Calculated properties

| Crystal | Case | Theory | Remark | Vertical level above valence band of amorphous In3GaZn2O8 (charge -1 to 0) [eV] | Relaxation energy after the vertical transition (charge -1 to 0) [eV] | Mass-weighted displacement ΔQ between the charge states (0/-1) [amu^½ Å] |
|---|---|---|---|---|---|---|
| interstitial H near the interface of amorphous Al2O3 on amorphous In3GaZn2O8 | 3.2 Å into the amorphous Al2O3 from interface 1, bonded to 1 O at charge +1, bonded to 2 Al + 1 Zn at charge -1 | DFT-HSE06 | one site in one model; a metastable level; its depth differs with its charge; this method missed its lab check; includes rebonding | 0.53 | 1.70 | 8.5 |